Relaxed structures from a DFT study of Be on Al's site next to a vacancy of Al in AlN (P63mc)

They can include metastable forms and reference structures, such as a clean host or a free molecule. Learned potentials proposed many of the starting structures, and made any amorphous part.

A periodic cell (Al148BeN150), relaxed in DD-r2SCAN (23.6% exact exchange):
299
Lattice="15.468 0 0 -7.734 13.3956 0 0 0 14.8518" pbc="T T T"
Al 6.232 1.82 0.031
Al 9.292 1.787 0.003
Al 12.377 1.784 0.007
Al -1.554 4.463 0.008
Al 1.488 4.486 0.034
Al 4.692 4.49 0.033
Al 7.746 4.473 0.003
Al 10.83 4.465 0.002
Al -3.096 7.143 0.003
Al -0.008 7.149 0.002
Al 3.091 7.145 0.002
Al 9.282 7.147 0.002
Al 6.193 7.155 0.003
Al -4.646 9.818 0.008
Al -1.547 9.815 0.002
Al 1.547 9.824 0.001
Al 4.64 9.826 0.001
Al 7.733 9.827 0.007
Al -3.106 12.441 0.031
Al -0.002 12.501 0.001
Al 3.096 12.501 0.001
Al 6.191 12.505 0.008
Al -0.02 1.803 0.082
Al -6.183 12.475 0.081
N 0.033 1.761 1.932
N 6.17 1.785 1.901
N 9.277 1.785 1.892
N 12.38 1.781 1.895
N -1.54 4.457 1.896
N 1.536 4.471 1.899
N 4.631 4.454 1.902
N 7.727 4.462 1.893
N 10.827 4.464 1.892
N -3.095 7.144 1.892
N -0.003 7.145 1.891
N 3.09 7.142 1.892
N 6.184 7.143 1.893
N 9.279 7.146 1.892
N -4.644 9.834 1.896
N -1.549 9.822 1.891
N 1.544 9.823 1.891
N 4.637 9.822 1.891
N 7.732 9.831 1.895
N -6.193 12.545 1.931
N -3.096 12.492 1.897
N -0.005 12.502 1.891
N 3.09 12.501 1.891
N 6.181 12.5 1.893
N 2.998 1.736 2.159
Be 1.496 0.866 2.528
Al 4.629 0.867 2.493
Al 7.732 0.89 2.482
Al 10.833 0.891 2.477
Al 13.951 0.89 2.483
Al 0.009 3.533 2.494
Al 3.064 3.58 2.495
Al 6.182 3.57 2.496
Al 9.281 3.571 2.478
Al 12.379 3.566 2.478
Al -1.547 6.245 2.478
Al 1.54 6.256 2.484
Al 4.636 6.253 2.483
Al 7.733 6.253 2.478
Al 10.827 6.251 2.477
Al -3.1 8.934 2.478
Al -0.003 8.93 2.478
Al 3.092 8.931 2.476
Al 6.188 8.937 2.478
Al 9.277 8.938 2.478
Al -4.671 11.638 2.494
Al -1.548 11.603 2.483
Al 1.546 11.609 2.476
Al 4.641 11.611 2.477
Al 7.746 11.638 2.483
N 1.542 0.891 4.343
N 4.646 0.888 4.38
N 7.732 0.893 4.369
N 10.824 0.892 4.367
N 13.914 0.89 4.373
N -0.002 3.577 4.38
N 3.091 3.582 4.381
N 6.186 3.572 4.377
N 9.279 3.572 4.367
N 12.371 3.572 4.368
N -1.549 6.252 4.368
N 1.544 6.254 4.371
N 4.639 6.251 4.37
N 7.732 6.251 4.368
N 10.825 6.251 4.368
N -3.095 8.929 4.368
N -0.002 8.93 4.368
N 3.091 8.93 4.367
N 6.184 8.929 4.368
N 9.278 8.929 4.367
N -4.638 11.606 4.379
N -1.547 11.607 4.37
N 1.544 11.609 4.367
N 4.635 11.607 4.367
N 7.727 11.606 4.373
Al 0.015 1.773 4.921
Al 3.067 1.773 4.925
Al 12.375 1.784 4.949
Al 7.732 9.826 4.949
Al -6.192 12.524 4.92
Al 6.185 12.502 4.949
Al 6.185 1.785 4.958
Al 9.281 1.786 4.952
Al -1.549 4.463 4.951
Al 1.54 4.466 4.958
Al 4.638 4.466 4.959
Al 7.735 4.467 4.954
Al 10.827 4.465 4.951
Al -3.096 7.144 4.951
Al -0.004 7.145 4.953
Al 3.091 7.146 4.953
Al 6.187 7.146 4.952
Al 9.28 7.145 4.951
Al -4.644 9.824 4.95
Al -1.55 9.821 4.953
Al 1.545 9.823 4.951
Al 4.639 9.824 4.951
Al -3.097 12.498 4.957
Al -0.001 12.501 4.953
Al 3.092 12.502 4.951
N -0.003 1.786 6.832
N 3.093 1.787 6.836
N 6.189 1.786 6.847
N 9.28 1.786 6.842
N 12.37 1.787 6.841
N -1.552 4.467 6.842
N 1.545 4.469 6.847
N 4.641 4.468 6.848
N 7.736 4.467 6.843
N 10.826 4.465 6.843
N -3.095 7.144 6.843
N -0.003 7.145 6.843
N 3.092 7.146 6.843
N 6.187 7.145 6.843
N 9.28 7.143 6.843
N -4.642 9.818 6.841
N -1.548 9.822 6.843
N 1.545 9.823 6.843
N 4.638 9.823 6.843
N 7.732 9.82 6.841
N -6.19 12.501 6.832
N -3.092 12.501 6.846
N 0 12.502 6.842
N 3.091 12.502 6.843
N 6.182 12.5 6.84
Al 1.543 0.891 7.404
Al 4.636 0.893 7.416
Al 7.736 0.891 7.424
Al 10.828 0.893 7.425
Al 13.92 0.893 7.413
Al -0.005 3.568 7.411
Al 3.091 3.57 7.416
Al 6.189 3.574 7.422
Al 9.281 3.572 7.427
Al 12.373 3.571 7.425
Al -1.55 6.25 7.426
Al 1.545 6.254 7.425
Al 4.64 6.255 7.425
Al 7.734 6.253 7.427
Al 10.826 6.251 7.426
Al -3.096 8.929 7.426
Al -0.001 8.93 7.427
Al 3.093 8.932 7.427
Al 6.186 8.932 7.426
Al 9.279 8.93 7.425
Al -4.647 11.607 7.411
Al -1.546 11.607 7.424
Al 1.547 11.609 7.427
Al 4.639 11.61 7.426
Al 7.733 11.61 7.412
N 1.545 0.892 9.308
N 4.641 0.892 9.315
N 7.738 0.891 9.315
N 10.827 0.892 9.318
N 13.917 0.891 9.307
N -0.005 3.574 9.304
N 3.093 3.574 9.315
N 6.191 3.575 9.311
N 9.281 3.572 9.318
N 12.373 3.572 9.317
N -1.549 6.251 9.318
N 1.545 6.256 9.315
N 4.64 6.256 9.315
N 7.733 6.252 9.318
N 10.826 6.251 9.318
N -3.095 8.929 9.318
N -0.001 8.93 9.318
N 3.093 8.931 9.319
N 6.186 8.931 9.318
N 9.279 8.93 9.317
N -4.642 11.604 9.303
N -1.544 11.607 9.314
N 1.546 11.609 9.319
N 4.639 11.609 9.318
N 7.729 11.607 9.306
Al -0.008 1.788 9.877
Al 3.091 1.785 9.874
Al 6.194 1.789 9.883
Al 9.283 1.786 9.9
Al 12.375 1.784 9.899
Al -1.548 4.464 9.899
Al 1.537 4.468 9.883
Al 4.645 4.47 9.884
Al 7.736 4.467 9.9
Al 10.828 4.465 9.901
Al -3.095 7.144 9.902
Al -0.003 7.145 9.9
Al 3.092 7.146 9.9
Al 6.188 7.147 9.901
Al 9.281 7.145 9.901
Al -4.642 9.823 9.898
Al -1.548 9.821 9.9
Al 1.546 9.824 9.902
Al 4.64 9.825 9.901
Al 7.733 9.826 9.898
Al -6.19 12.495 9.877
Al -3.096 12.493 9.881
Al 0 12.501 9.9
Al 3.094 12.502 9.901
Al 6.188 12.503 9.897
N -0.004 1.791 11.765
N 3.095 1.787 11.789
N 6.193 1.792 11.773
N 9.282 1.786 11.793
N 12.377 1.785 11.792
N -1.547 4.464 11.793
N 1.538 4.465 11.774
N 4.647 4.468 11.775
N 7.736 4.466 11.793
N 10.828 4.465 11.793
N -3.094 7.144 11.794
N -0.002 7.144 11.792
N 3.093 7.142 11.794
N 6.188 7.146 11.793
N 9.281 7.145 11.793
N -4.642 9.824 11.792
N -1.548 9.822 11.792
N 1.546 9.823 11.793
N 4.64 9.824 11.793
N 7.734 9.826 11.791
N -6.185 12.496 11.764
N -3.098 12.493 11.772
N -0.003 12.504 11.794
N 3.093 12.502 11.793
N 6.191 12.505 11.792
Al 1.543 0.89 12.307
Al 4.643 0.889 12.305
Al 3.092 3.574 12.309
Al 7.735 0.895 12.371
Al 10.831 0.893 12.376
Al 13.928 0.896 12.379
Al -0.002 3.565 12.374
Al 6.189 3.574 12.366
Al 9.283 3.572 12.375
Al 12.375 3.57 12.377
Al -1.548 6.249 12.376
Al 1.543 6.249 12.371
Al 4.642 6.252 12.372
Al 7.735 6.254 12.376
Al 10.827 6.251 12.377
Al -3.096 8.93 12.376
Al -0.001 8.93 12.374
Al 3.094 8.931 12.377
Al 6.188 8.934 12.376
Al 9.279 8.932 12.376
Al -4.648 11.61 12.373
Al -1.551 11.608 12.37
Al 1.547 11.61 12.377
Al 4.644 11.612 12.377
Al 7.74 11.614 12.379
N 1.354 0.78 14.173
N 4.84 0.776 14.183
N 3.093 3.802 14.189
N 7.74 0.896 14.267
N 10.831 0.892 14.268
N 13.925 0.897 14.271
N -0.006 3.566 14.271
N 6.194 3.577 14.266
N 9.282 3.572 14.268
N 12.373 3.57 14.269
N -1.549 6.249 14.269
N 1.54 6.255 14.265
N 4.646 6.257 14.267
N 7.734 6.253 14.269
N 10.826 6.251 14.269
N -3.097 8.93 14.269
N 0 8.931 14.266
N 3.093 8.929 14.268
N 6.187 8.934 14.268
N 9.278 8.93 14.268
N -4.649 11.607 14.27
N -1.547 11.602 14.264
N 1.545 11.61 14.268
N 4.642 11.611 14.267
N 7.738 11.61 14.271

A periodic cell (Al148BeN150, charge -1, net moment 1 μB), relaxed in DD-r2SCAN (23.6% exact exchange):
299
Lattice="15.468 0 0 -7.734 13.3956 0 0 0 14.8518" pbc="T T T"
Al 3.097 1.798 0.001
Al 6.19 1.789 0.001
Al 9.287 1.783 -0.001
Al 1.553 4.478 0.001
Al 4.642 4.47 0.001
Al 7.73 4.47 0
Al 10.823 4.468 0.001
Al -3.096 7.145 -0.001
Al 9.27 7.144 -0.001
Al 6.163 7.168 -0.001
Al -4.655 9.827 -0.001
Al -1.542 9.823 -0.001
Be 4.635 9.761 0.048
Al 7.665 9.772 0.023
Al -6.154 12.547 0.02
Al -3.087 12.506 0
Al -0.003 12.503 0
Al 3.083 12.496 0.015
N 0.015 1.802 1.9
N 3.097 1.789 1.895
N 6.188 1.787 1.893
N 9.279 1.787 1.893
N 12.36 1.801 1.899
N -1.548 4.469 1.893
N 1.553 4.471 1.895
N 4.642 4.462 1.894
N 7.733 4.464 1.893
N 10.82 4.472 1.895
N -3.097 7.147 1.892
N -0.001 7.146 1.892
N 3.093 7.136 1.893
N 6.186 7.136 1.895
N 9.279 7.143 1.892
N -4.644 9.826 1.893
N -1.55 9.825 1.892
N 1.542 9.826 1.892
N 4.637 9.802 1.855
N 7.733 9.815 1.9
N -6.178 12.512 1.898
N -3.092 12.505 1.893
N -0.006 12.505 1.893
N 3.082 12.508 1.895
N 6.187 12.5 2.11
Al 13.92 0.942 2.444
Al 3.109 8.934 2.438
Al 6.158 8.934 2.45
Al 4.597 11.551 2.429
Al 1.546 0.905 2.482
Al 4.642 0.896 2.476
Al 7.735 0.894 2.475
Al 10.829 0.895 2.475
Al 0.005 3.583 2.471
Al 3.095 3.576 2.476
Al 6.187 3.573 2.476
Al 9.279 3.573 2.475
Al 12.369 3.581 2.471
Al -1.547 6.253 2.472
Al 1.549 6.256 2.472
Al 4.639 6.252 2.471
Al 7.729 6.252 2.472
Al 10.824 6.254 2.476
Al -3.095 8.932 2.473
Al 0.003 8.932 2.469
Al 9.279 8.925 2.475
Al -4.633 11.61 2.478
Al -1.546 11.609 2.476
Al 1.54 11.607 2.471
Al 7.775 11.583 2.477
N 4.636 11.606 4.347
N 1.55 0.895 4.372
N 4.641 0.893 4.369
N 7.733 0.893 4.368
N 10.825 0.895 4.367
N 13.921 0.902 4.356
N 0 3.578 4.367
N 3.093 3.573 4.369
N 6.187 3.571 4.369
N 9.28 3.572 4.368
N 12.372 3.578 4.366
N 4.639 6.248 4.365
N 7.735 6.249 4.366
N -1.549 6.254 4.366
N 1.544 6.252 4.366
N 10.827 6.253 4.368
N -3.095 8.932 4.366
N -0.004 8.931 4.364
N 3.09 8.928 4.352
N 6.187 8.927 4.358
N 9.282 8.929 4.367
N -4.639 11.61 4.369
N -1.548 11.61 4.368
N 1.543 11.611 4.363
N 7.742 11.607 4.367
Al -0.002 1.79 4.945
Al 12.373 1.789 4.943
Al -1.548 4.467 4.949
Al -0.001 7.146 4.948
Al 3.092 7.147 4.94
Al 6.185 7.144 4.94
Al -1.547 9.823 4.95
Al 1.549 9.821 4.938
Al 4.638 9.819 4.93
Al 7.729 9.817 4.944
Al 3.094 12.501 4.938
Al 6.182 12.505 4.927
Al 3.095 1.789 4.953
Al 6.188 1.787 4.952
Al 9.281 1.786 4.951
Al 1.546 4.468 4.95
Al 4.64 4.467 4.951
Al 7.734 4.466 4.951
Al 10.827 4.466 4.951
Al -3.094 7.145 4.951
Al 9.279 7.143 4.951
Al -4.642 9.823 4.951
Al -6.185 12.505 4.954
Al -3.092 12.503 4.953
Al 0 12.502 4.95
N -0.001 1.787 6.836
N 3.094 1.787 6.843
N 6.187 1.786 6.843
N 9.28 1.786 6.842
N 12.374 1.786 6.835
N -1.548 4.466 6.841
N 1.546 4.465 6.842
N 4.64 4.464 6.842
N 7.734 4.464 6.843
N 10.827 4.465 6.843
N -3.095 7.144 6.843
N -0.002 7.144 6.841
N 3.092 7.142 6.833
N 6.187 7.141 6.833
N 9.28 7.143 6.842
N -4.641 9.823 6.842
N -1.548 9.823 6.842
N 1.544 9.823 6.832
N 4.638 9.823 6.826
N 7.734 9.823 6.835
N -6.188 12.502 6.844
N -3.094 12.503 6.843
N -0.001 12.502 6.842
N 3.093 12.502 6.831
N 6.186 12.502 6.824
Al 1.544 0.896 7.424
Al 4.64 0.894 7.428
Al 7.735 0.892 7.428
Al 10.829 0.891 7.422
Al 13.92 0.89 7.42
Al -0.002 3.571 7.427
Al 3.092 3.574 7.427
Al 6.187 3.573 7.428
Al 9.281 3.571 7.428
Al 12.375 3.57 7.427
Al -1.547 6.25 7.428
Al 1.547 6.252 7.425
Al 4.639 6.253 7.423
Al 7.731 6.252 7.426
Al 10.826 6.251 7.428
Al -3.094 8.93 7.429
Al 0.002 8.931 7.426
Al 3.092 8.93 7.414
Al 6.184 8.928 7.412
Al 9.278 8.93 7.425
Al -4.641 11.608 7.426
Al -1.546 11.609 7.427
Al 1.549 11.607 7.421
Al 4.641 11.608 7.413
Al 7.728 11.609 7.421
N 1.546 0.895 9.311
N 4.64 0.893 9.318
N 7.734 0.892 9.318
N 10.828 0.89 9.312
N 13.92 0.888 9.308
N -0.002 3.57 9.316
N 3.093 3.573 9.317
N 6.187 3.572 9.318
N 9.28 3.571 9.319
N 12.375 3.569 9.317
N -1.548 6.25 9.32
N 10.826 6.25 9.319
N 1.546 6.251 9.316
N 4.639 6.252 9.314
N 7.732 6.251 9.317
N -3.095 8.93 9.32
N 0 8.93 9.317
N 3.089 8.927 9.299
N 6.186 8.925 9.296
N 9.279 8.929 9.315
N -4.639 11.608 9.315
N -1.547 11.609 9.318
N 1.547 11.607 9.312
N 4.64 11.608 9.301
N 7.729 11.609 9.315
Al -0.006 1.781 9.909
Al 3.091 1.787 9.903
Al 6.188 1.786 9.903
Al 9.285 1.783 9.905
Al 12.378 1.78 9.91
Al -1.548 4.461 9.908
Al 1.544 4.465 9.905
Al 4.639 4.468 9.902
Al 7.734 4.466 9.905
Al 10.829 4.462 9.906
Al -3.094 7.143 9.906
Al 0.001 7.144 9.905
Al 3.093 7.149 9.906
Al 6.184 7.149 9.906
Al 9.278 7.144 9.904
Al -4.645 9.822 9.905
Al -1.545 9.822 9.905
Al 1.553 9.82 9.907
Al 4.639 9.817 9.886
Al 7.723 9.816 9.896
Al -6.188 12.505 9.891
Al -3.094 12.502 9.903
Al 0.003 12.5 9.902
Al 3.097 12.498 9.901
Al 6.177 12.503 9.907
N -0.001 1.779 11.789
N 3.095 1.787 11.792
N 6.188 1.786 11.793
N 9.283 1.783 11.795
N 12.374 1.778 11.791
N -1.548 4.462 11.798
N 1.545 4.466 11.793
N 4.64 4.465 11.791
N 7.734 4.466 11.794
N 10.828 4.463 11.794
N -3.095 7.144 11.796
N -0.001 7.144 11.794
N 3.094 7.148 11.793
N 6.183 7.147 11.794
N 9.278 7.144 11.794
N -4.647 9.824 11.797
N -1.547 9.822 11.795
N 1.554 9.821 11.795
N 4.64 9.811 11.752
N 7.72 9.814 11.781
N -6.186 12.507 11.776
N -3.094 12.503 11.793
N 0 12.501 11.791
N 3.098 12.496 11.786
N 6.175 12.492 11.801
Al 7.722 11.611 12.328
Al 1.541 0.896 12.377
Al 4.64 0.895 12.378
Al 7.737 0.891 12.378
Al 10.837 0.883 12.382
Al -0.001 3.562 12.389
Al 3.092 3.575 12.378
Al 6.186 3.574 12.378
Al 9.282 3.57 12.379
Al 12.376 3.558 12.39
Al -1.546 6.248 12.382
Al 10.825 6.25 12.379
Al 1.551 6.255 12.383
Al 4.638 6.255 12.38
Al 7.726 6.256 12.382
Al -3.097 8.931 12.381
Al 0.009 8.932 12.384
Al 3.117 8.941 12.416
Al 6.159 8.939 12.416
Al 9.264 8.933 12.38
Al -4.646 11.613 12.375
Al -1.545 11.609 12.377
Al 1.553 11.607 12.38
Al 4.645 11.575 12.381
Al 13.919 0.874 12.453
N 4.427 11.364 14.238
N 7.933 11.496 14.195
N 1.559 0.907 14.268
N 4.643 0.896 14.27
N 7.733 0.894 14.27
N 10.827 0.882 14.272
N 13.927 0.993 14.272
N 0.017 3.592 14.276
N 3.099 3.577 14.269
N 6.187 3.572 14.269
N 9.276 3.572 14.27
N 12.359 3.585 14.276
N 4.638 6.243 14.267
N -1.547 6.255 14.272
N 1.555 6.262 14.271
N 7.724 6.255 14.272
N 10.821 6.258 14.27
N -3.1 8.935 14.272
N 0.006 8.936 14.272
N 3.126 8.942 14.287
N 6.132 8.937 14.29
N 9.263 8.932 14.272
N -4.634 11.617 14.269
N -1.549 11.611 14.267
N 1.53 11.614 14.268
Al -0.021 1.777 14.849
Al 12.399 1.765 14.849
Al -1.547 4.457 14.847
Al 0.006 7.148 14.85
Al 3.11 7.174 14.85
Al 1.587 9.822 14.848

A periodic cell (Al148BeN150, charge -2), relaxed in DD-r2SCAN (23.6% exact exchange):
299
Lattice="15.468 0 0 -7.734 13.3956 0 0 0 14.8518" pbc="T T T"
Al 3.09 1.795 0.003
Al 6.19 1.788 0.004
Al 9.294 1.78 0.001
Al 1.553 4.478 0.004
Al 4.641 4.471 0.004
Al 7.73 4.47 0.003
Al 10.823 4.47 0.005
Al -3.097 7.146 0.002
Al 0.007 7.149 0
Al 9.269 7.149 0.004
Al 3.11 7.177 0.002
Al 6.163 7.174 0.003
Al -4.659 9.83 0.003
Al -1.542 9.824 0.002
Al 1.591 9.825 0
Al 7.661 9.784 0.038
Al -6.166 12.546 0.034
Al -3.091 12.506 0.004
Al 0.002 12.502 0.004
Al 3.098 12.495 0.026
Be 4.636 9.773 0.059
N 0.01 1.796 1.897
N 3.096 1.787 1.897
N 6.188 1.786 1.896
N 9.281 1.786 1.895
N 12.367 1.795 1.896
N -1.548 4.469 1.892
N 1.551 4.47 1.898
N 4.642 4.462 1.896
N 7.733 4.464 1.895
N 10.822 4.471 1.897
N -3.096 7.146 1.894
N -0.002 7.145 1.893
N 3.092 7.137 1.896
N 6.186 7.137 1.898
N 9.28 7.143 1.895
N -4.642 9.824 1.896
N -1.549 9.824 1.894
N 1.541 9.825 1.895
N 4.636 9.805 1.857
N 7.736 9.813 1.908
N -6.177 12.507 1.904
N -3.092 12.503 1.895
N -0.004 12.503 1.895
N 3.086 12.504 1.9
N 6.193 12.484 2.131
Al 13.921 0.857 2.435
Al 3.116 8.943 2.442
Al 4.667 11.584 2.43
Al 1.535 0.897 2.48
Al 4.639 0.894 2.477
Al 7.738 0.892 2.476
Al 10.842 0.887 2.473
Al -0.001 3.568 2.469
Al 3.092 3.574 2.477
Al 6.187 3.573 2.477
Al 9.282 3.57 2.475
Al 12.375 3.565 2.468
Al -1.547 6.25 2.472
Al 1.55 6.255 2.473
Al 4.639 6.255 2.473
Al 7.729 6.254 2.474
Al 10.825 6.252 2.477
Al -3.096 8.932 2.475
Al 0.005 8.933 2.471
Al 6.158 8.946 2.452
Al 9.273 8.932 2.479
Al -4.643 11.611 2.482
Al -1.545 11.61 2.477
Al 1.554 11.608 2.474
Al 7.712 11.615 2.479
N 1.551 0.894 4.374
N 4.642 0.893 4.37
N 7.732 0.893 4.369
N 10.824 0.894 4.369
N 13.921 0.932 4.375
N 0.003 3.582 4.366
N 3.095 3.572 4.37
N 6.187 3.571 4.37
N 9.279 3.572 4.369
N 12.37 3.582 4.366
N 4.639 6.246 4.367
N 7.735 6.247 4.368
N -1.549 6.254 4.367
N 1.543 6.251 4.368
N 10.827 6.252 4.37
N -3.093 8.93 4.369
N -0.005 8.929 4.366
N 3.085 8.92 4.357
N 6.187 8.925 4.364
N 9.288 8.921 4.372
N -4.629 11.608 4.373
N -1.548 11.609 4.37
N 1.534 11.609 4.367
N 4.602 11.584 4.376
N 7.776 11.586 4.394
Al 6.182 12.499 4.826
Al -0.006 1.79 4.942
Al 9.284 1.784 4.948
Al 12.378 1.789 4.94
Al -1.548 4.464 4.944
Al 1.545 4.467 4.948
Al 10.828 4.465 4.949
Al -0.001 7.145 4.948
Al 3.091 7.146 4.94
Al 6.185 7.147 4.941
Al 1.55 9.821 4.938
Al 4.632 9.819 4.934
Al 7.734 9.817 4.946
Al 3.093 12.495 4.94
Al 3.092 1.786 4.95
Al 6.188 1.786 4.952
Al 4.64 4.466 4.951
Al 7.734 4.465 4.952
Al -3.094 7.144 4.951
Al 9.28 7.141 4.952
Al -4.642 9.822 4.952
Al -1.546 9.822 4.951
Al -6.183 12.499 4.955
Al -3.091 12.503 4.953
Al 0 12.501 4.951
N 0.005 1.792 6.838
N 3.098 1.789 6.842
N 6.187 1.786 6.845
N 9.276 1.788 6.841
N 12.367 1.791 6.837
N -1.548 4.468 6.838
N 1.548 4.467 6.842
N 4.641 4.464 6.844
N 7.733 4.464 6.844
N 10.825 4.467 6.842
N -3.094 7.144 6.845
N -0.002 7.144 6.843
N 3.092 7.14 6.836
N 6.187 7.137 6.835
N 9.281 7.141 6.845
N -4.639 9.822 6.844
N -1.548 9.823 6.845
N 1.543 9.822 6.834
N 4.637 9.813 6.833
N 7.735 9.813 6.841
N -6.179 12.505 6.848
N -3.091 12.503 6.845
N -0.003 12.503 6.844
N 3.084 12.504 6.836
N 6.187 12.501 6.789
Al 1.546 0.896 7.419
Al 4.64 0.894 7.428
Al 7.735 0.892 7.428
Al 10.827 0.891 7.417
Al 13.92 0.881 7.391
Al -0.002 3.571 7.423
Al 3.092 3.573 7.427
Al 6.187 3.572 7.428
Al 9.281 3.571 7.427
Al 12.374 3.57 7.423
Al -1.547 6.249 7.428
Al 10.826 6.25 7.429
Al 1.548 6.252 7.426
Al 4.639 6.253 7.424
Al 7.731 6.252 7.427
Al -3.094 8.93 7.43
Al 0.002 8.931 7.427
Al 3.092 8.929 7.415
Al 6.184 8.926 7.412
Al 9.278 8.93 7.426
Al -4.64 11.609 7.426
Al -1.546 11.609 7.429
Al 1.549 11.607 7.422
Al 4.648 11.612 7.386
Al 7.721 11.613 7.394
N 1.55 0.897 9.305
N 4.641 0.893 9.319
N 7.733 0.893 9.319
N 10.824 0.892 9.306
N 13.92 0.89 9.29
N -0.001 3.576 9.311
N 3.093 3.574 9.317
N 6.187 3.572 9.32
N 9.28 3.572 9.319
N 12.374 3.575 9.311
N -1.548 6.251 9.32
N 1.546 6.252 9.317
N 4.639 6.252 9.316
N 7.732 6.251 9.319
N 10.826 6.251 9.32
N -3.095 8.93 9.322
N 0 8.93 9.319
N 3.087 8.927 9.301
N 6.186 8.923 9.296
N 9.281 8.929 9.316
N -4.637 11.607 9.316
N -1.547 11.609 9.321
N 1.545 11.606 9.313
N 4.64 11.609 9.286
N 7.729 11.61 9.299
Al -0.006 1.782 9.893
Al 3.09 1.787 9.903
Al 6.188 1.786 9.906
Al 9.286 1.783 9.905
Al 12.377 1.781 9.894
Al -1.548 4.461 9.907
Al 1.543 4.465 9.906
Al 4.638 4.469 9.904
Al 7.734 4.467 9.906
Al 10.83 4.462 9.906
Al -3.094 7.143 9.907
Al 0.001 7.144 9.907
Al 9.278 7.145 9.906
Al 3.093 7.151 9.908
Al 6.184 7.151 9.908
Al -4.645 9.823 9.907
Al -1.545 9.822 9.907
Al 1.554 9.821 9.909
Al 4.64 9.822 9.879
Al 7.723 9.821 9.889
Al -6.191 12.505 9.882
Al -3.095 12.502 9.905
Al 0.004 12.5 9.904
Al 3.1 12.499 9.891
Al 6.178 12.505 9.89
N 4.641 9.814 11.746
N 0.007 1.785 11.767
N 3.096 1.788 11.792
N 6.188 1.786 11.796
N 9.282 1.784 11.794
N 12.365 1.785 11.767
N -1.548 4.463 11.796
N 1.546 4.468 11.793
N 4.641 4.466 11.793
N 7.733 4.467 11.796
N 10.827 4.466 11.794
N -3.095 7.145 11.797
N -0.001 7.145 11.796
N 3.095 7.15 11.794
N 6.184 7.149 11.795
N 9.277 7.147 11.795
N -4.648 9.825 11.798
N -1.547 9.823 11.798
N 1.554 9.823 11.796
N 7.72 9.818 11.773
N -6.186 12.508 11.767
N -3.094 12.503 11.795
N 0.001 12.502 11.793
N 3.098 12.498 11.777
N 6.175 12.499 11.784
Al 7.718 11.617 12.323
Al 1.536 0.896 12.374
Al 4.638 0.895 12.381
Al 7.738 0.892 12.382
Al 10.841 0.884 12.378
Al 13.918 0.892 12.431
Al -0.002 3.559 12.39
Al 3.091 3.575 12.38
Al 6.186 3.574 12.381
Al 9.283 3.57 12.381
Al 12.375 3.556 12.391
Al -1.546 6.247 12.384
Al 1.552 6.256 12.385
Al 4.638 6.257 12.383
Al 7.725 6.258 12.385
Al 10.823 6.251 12.382
Al -3.098 8.932 12.384
Al 0.01 8.933 12.387
Al 3.12 8.945 12.418
Al 6.16 8.945 12.417
Al 9.26 8.938 12.383
Al -4.651 11.616 12.378
Al -1.545 11.61 12.381
Al 1.558 11.61 12.383
Al 4.649 11.582 12.377
N 13.925 1.046 14.218
N 4.424 11.36 14.225
N 7.941 11.49 14.183
N 1.556 0.906 14.264
N 4.642 0.897 14.272
N 7.733 0.895 14.272
N 10.829 0.882 14.267
N 0.023 3.6 14.274
N 3.1 3.577 14.27
N 6.187 3.572 14.271
N 9.275 3.573 14.272
N 12.352 3.595 14.275
N 4.638 6.244 14.27
N -1.548 6.257 14.273
N 1.557 6.264 14.273
N 7.723 6.255 14.274
N 10.818 6.261 14.272
N -3.101 8.936 14.274
N 0.006 8.937 14.274
N 3.123 8.941 14.286
N 6.135 8.939 14.289
N 9.261 8.934 14.274
N -4.636 11.619 14.27
N -1.549 11.612 14.27
N 1.534 11.616 14.269
Al -0.034 1.774 14.847
Al 12.41 1.763 14.847
Al -1.547 4.454 14.846
